Calculated properties

r2SCAN run on Ti4FeIr (P4/mmm) finished: Ti-3d N(E_F) per eV per Ti atom = 0.68, Fe-3d N(E_F) per eV per Fe atom = 0.54, Ir-5d N(E_F) per eV per Ir atom = 0.22
r2SCAN+rVV10 run on La5Bi2Sb2 (Cmce) finished: net magnetization = 0.076 T, spin polarization at the Fermi level = 2 %